Simulation summary

layered antiperovskite Li7O2Br3 in I4/mmm
functional: an optimally tuned hybrid (PBE-based, with a spin-orbit correction)
calculated excess of the least direct gap over the band gap, by the optimally tuned hybrid: 0.19 eV

P4O9 in R-3c
functional: an optimally tuned hybrid (PBE-based)
calculated excess of the least direct gap over the band gap, by the optimally tuned hybrid: 0.08 eV
tuned share of exact exchange at short range: 43.5 %
spread of the Wannier function that it's tuned on: 1.87 Å²

strontium hydride chloride in #129
functional: an optimally tuned hybrid (PBE-based, with a spin-orbit correction)
calculated excess of the least direct gap over the band gap, by the optimally tuned hybrid: 0.00 eV

rock-salt CaTe in Fm-3m
functional: an optimally tuned hybrid (PBE-based, with a spin-orbit correction)
calculated excess of the least direct gap over the band gap, by the optimally tuned hybrid: 1.33 eV

SnZn$_{12}$Si$_5$O$_{24}$ in #1
functional: an optimally tuned hybrid (PBE-based, with a spin-orbit correction)
calculated excess of the least direct gap over the band gap, by the optimally tuned hybrid: 0.00 eV

LaLuO3 in Pnma
functional: an optimally tuned hybrid (PBE-based, with a spin-orbit correction)
calculated excess of the least direct gap over the band gap, by the optimally tuned hybrid: 0.02 eV

chalcopyrite silver aluminum sulfide
functional: an optimally tuned hybrid (PBE-based, with a spin-orbit correction)
calculated excess of the least direct gap over the band gap, by the optimally tuned hybrid: 0.00 eV

Sn$_3$BaS$_4$ in #6
functional: an optimally tuned hybrid (PBE-based, with a spin-orbit correction)
calculated excess of the least direct gap over the band gap, by the optimally tuned hybrid: 0.02 eV

Ag$_2$BaO$_2$ in #141
functional: an optimally tuned hybrid (PBE-based, with a spin-orbit correction)
calculated excess of the least direct gap over the band gap, by the optimally tuned hybrid: 0.00 eV

strontium zirconate in #62
functional: an optimally tuned hybrid (PBE-based, with a spin-orbit correction)
calculated excess of the least direct gap over the band gap, by the optimally tuned hybrid: 0.03 eV

wurtz-stannite GaCd$_2$AgS$_4$
functional: an optimally tuned hybrid (PBE-based, with a spin-orbit correction)
calculated excess of the least direct gap over the band gap, by the optimally tuned hybrid: 0.00 eV

neodymium disilicate in #14
functional: an optimally tuned hybrid (PBE-based)
remark: 4f levels left out
calculated excess of the least direct gap over the band gap, by the optimally tuned hybrid: 0.00 eV
tuned share of exact exchange at short range: 32.6 %
spread of the Wannier function that it's tuned on: 0.96 Å²